{"compound": "Ru2GeSn", "space_group": "P4/mmm", "system": "neutral Ru vacancy, 32-atom cell", "method": "GGA-PBEsol", "density of states within about 0.4 eV of the Fermi level [states/eV per atom]": 0.364}
{"compound": "FeTiAs", "space_group": "P-62m, no. 189", "method": "r²SCAN", "density of states within about 0.4 eV of the Fermi level [states/eV per atom]": 0.732}
{"compound": "TaNb2VN4", "space_group": "P-6m2", "system": "neutral Ta-on-V antisite, 32-atom cell", "method": "optB86b-vdW", "density of states within about 0.4 eV of the Fermi level [states/eV per atom]": 0.161}
{"compound": "TaNbCo3Al3", "space_group": "P4mm", "method": "MS1", "remark": "doubtful: a missing or small moment may come from starting with too little spin, or none", "density of states within about 0.4 eV of the Fermi level [states/eV per atom]": 0.796}
{"compound": "Al4ScLa", "space_group": "Pmma, no. 51", "method": "DFT-LDA", "density of states within about 0.4 eV of the Fermi level [states/eV per atom]": 0.580}
{"compound": "Zr5Sb3S", "space_group": "P-31m, no. 162", "system": "neutral antimony vacancy, supercell size: 54 atoms", "method": "HSE", "density of states within about 0.4 eV of the Fermi level [states/eV per atom]": 0.474}
{"compound": "AlY6Sb2", "space_group": "P-62m, no. 189", "system": "neutral aluminum-on-antimony antisite defect, supercell size: 27 atoms", "method": "GGA-PBEsol", "density of states within about 0.4 eV of the Fermi level [states/eV per atom]": 1.366}
{"compound": "Fe4Co3Ni9", "space_group": "P-4m2", "system": "Pd substituting for Ni (site 3 of 5), 11.1% Pd", "method": "optB86b-vdW", "density of states within about 0.4 eV of the Fermi level [states/eV per atom]": 0.864, "spin polarisation near the Fermi level [%]": -51.57, "net spin moment of the cell [μB]": 21.16, "largest spin moment on one atom [μB]": 2.896}
{"compound": "CuAg4", "space_group": "I4/mmm, no. 139", "system": "substitutional zinc impurity at the silver site (next to 8 Ag and 4 Cu), 1 of 20 replaced", "method": "DFT-LDA", "density of states within about 0.4 eV of the Fermi level [states/eV per atom]": 0.258}
{"compound": "GaRu4", "space_group": "I4/m, no. 87", "method": "r²SCAN", "density of states within about 0.4 eV of the Fermi level [states/eV per atom]": 1.146}
{"compound": "Au4Y", "space_group": "C2/m, no. 12", "method": "optB88-vdW", "density of states within about 0.4 eV of the Fermi level [states/eV per atom]": 0.280}
{"compound": "Pt2GeSi", "space_group": "Pmc2_1, no. 26", "method": "HISS", "density of states within about 0.4 eV of the Fermi level [states/eV per atom]": 0.194}
{"compound": "Al2Mn", "space_group": "Fddd, no. 70", "method": "r²SCAN", "density of states within about 0.4 eV of the Fermi level [states/eV per atom]": 0.600, "spin polarisation near the Fermi level [%]": -44.31, "largest spin moment on one atom [μB]": 2.746}
{"compound": "Nb6FeSn2", "space_group": "P31m", "system": "Ge substituting for Sn, 1 in 6", "method": "GGA-PBEsol", "density of states within about 0.4 eV of the Fermi level [states/eV per atom]": 0.762}
{"compound": "ZrNi6Ge6", "space_group": "P-31m", "method": "GGA-PBEsol", "density of states within about 0.4 eV of the Fermi level [states/eV per atom]": 0.625}
{"compound": "Ta3ZrC4", "space_group": "Pmmm, no. 47", "method": "GGA-PBEsol", "density of states within about 0.4 eV of the Fermi level [states/eV per atom]": 0.316}